DFT results

Q: What does DFT-PBEsol give for the (001) surface of FeNi2 (P2/m) (18.1 Å film)?
A: The density of states within about 0.2 eV of the Fermi level is 0.978 states/eV per atom, the spin polarisation near the Fermi level is -66.46 % and the largest spin moment on one atom is 2.845 μB.

Task: estimate the PET-MAD-S 1.6 (machine-learned potential) result for the point defect Sc<sub>Nb</sub> in NbTa<sub>3</sub>O<sub>8</sub> (P4/mmm, #123) (substituted fraction x = 1/4).
Answer: substitution energy -4.63 eV

Q: What does DFT-PBEsol give for a neutral As vacancy (site 2 of 5) in In6PAs5 (P1) (24-atom cell, from the pure elements)?
A: The formation energy is 2.31 eV.

Task: estimate the DFT-PBE result for NaSrPbLaTi4O12 (P-42m).
Answer: volume 12.1 Å³/atom

Q: What does DFT-r2SCAN give for PtAu (R-3m)?
A: The lattice constant a is 2.831 Å and the lattice constant c is 14.12 Å.

Q: What does r²SCAN+D3(BJ) give for an ultrathin sheet of alpha-PtO<sub>2</sub> (P-3m1, #164) (4 monolayers)?
A: The cleavage energy is 0.50 J/m2.

Q: What does DFT-PBEsol give for the point defect Ni<sub>Li</sub> in alpha-LiFeO2-type LiInO<sub>2</sub> (10% Ni-doped, under +1.2% (001) epitaxial strain)?
A: The lattice constant a is 4.391 Å, the lattice constant c is 9.163 Å, the mean distance from the doped site to its 6 nearest neighbours is 2.222 Å and the change in volume per atom is 1.191 %.

Task: estimate the PET-OMat-S (machine-learned potential) result for AuIn4 (C2/m).
Answer: shear modulus (Hill average) 7.40 GPa, Young's modulus (Hill average) 20.79 GPa, Poisson's ratio (Hill average) 0.405, longitudinal speed of sound in a polycrystal 2.361 km/s, transverse speed of sound in a polycrystal 0.944 km/s and elastic Debye temperature 107.1 K

Task: estimate the DFT (LDA) result for InGa<sub>2</sub>AlSb<sub>4</sub> (P3m1, #156) (remark: doubtful: it includes the strain energy of another functional's geometry).
Answer: formation energy -0.12 eV/atom

Task: estimate the PBE+D3(BJ) result for the (100) facet of AlGaN<sub>2</sub> (P-4m2, #115) (7.9 Å thick film).
Answer: electron affinity 3.64 eV

Task: estimate the DFT-r2SCAN result for Sb substituting for P in a sheet of P (under +0.8% of biaxial strain in its plane, 6.25% Sb) (remark: doubtful).
Answer: ionization potential 5.05 eV

Q: What does DFT-PBEsol give for SnMoO<sub>5</sub> (Pmc2<sub>1</sub>, #26)?
A: The mean electronic relative permittivity is 3.953 and the long-wavelength refractive index (mean over directions) is 1.988.

Q: What does rev-vdW-DF2 give for sulvanite-type Cu3TaSe4 (P-43m)?
A: The hole mass (harmonic mean over directions) is 0.616 m_e.

Q: What does LDA (VWN) give for the (010) facet of ZrTiN<sub>2</sub> (Pmmn, #59) (8.8 Å thick film) (remark: doubtful: it includes the strain energy of another functional's geometry)?
A: The surface energy is 1.71 J/m2.

Task: estimate the DFT-r2SCAN result for the (11-20) facet of Ti<sub>2</sub>TaW<sub>3</sub> (P3m1, #156) (4.5 Å thick film).
Answer: mean distance to the nearest neighbour 2.564 Å, distance between the film's outermost nuclei 2.246 Å and shortest distance between two atoms 2.510 Å

Q: What does DFT-PBEsol give for the (110) facet of MgCdTe<sub>2</sub> (I-42d, #122) (6.9 Å thick film)?
A: The surface energy is 0.34 J/m2.

Task: estimate the DFT-PBEsol result for the neutral point defect V<sub>Mg</sub> (site 2 of 2) in MgZn<sub>2</sub>O<sub>3</sub> (P3m1, #156) (periodic cell with 36 atoms).
Answer: mean outward shift of the defect site's first shell of neighbours 0.221 Å and largest shift of a host atom 0.252 Å

Q: What does DFT-PBEsol give for NaYS<sub>2</sub> (R-3m, #166)?
A: The mean electronic relative permittivity is 5.391, the long-wavelength refractive index (mean over directions) is 2.322 and the birefringence (extraordinary less ordinary index) is -0.312.

Task: estimate the DFT (LDA) result for the point defect Sn<sub>Sb</sub> (site 2 of 2) in a sheet of BiSb<sub>3</sub>O<sub>4</sub>Br<sub>4</sub> (substituted fraction x = 1/6) (remark: doubtful).
Answer: electron affinity 5.87 eV

Q: What does MACE-MPA-0 (machine-learned potential) give for TiCo<sub>2</sub>Al<sub>2</sub> (I4mm, #107)?
A: The formation energy is -0.49 eV/atom.

Task: estimate the DFT-PBEsol result for the point defect Ge<sub>P</sub> (site 1 of 6) in TaNbP<sub>2</sub> (Cm, #8) (doped with 16.7% germanium).
Answer: lattice constant a 15.18 Å, lattice constant b 3.305 Å, lattice constant c 10.15 Å, mean distance from the doped site to its 6 nearest neighbours 2.605 Å and change in volume per atom 1.853 %

Q: What does DFT-PBEsol give for NaLiTa2O6 (R3)?
A: The formation energy is -2.69 eV/atom.

Task: estimate the optB86b-vdW result for the point defect Te<sub>Se</sub> (next to 3 Ta) in TaMoSe<sub>4</sub> (P-6m2, #187) (substituted fraction x = 1/16) (remark: doubtful).
Answer: density of states within about 0.4 eV of the Fermi level 0.336 states/eV per atom

Q: What does DFT-r2SCAN give for the point defect P<sub>As</sub> in InAlAsSb (R3m, #160) (substituted fraction x = 1/7) (remark: doubtful: it includes the strain energy of another functional's geometry)?
A: The substitution energy is 0.13 eV.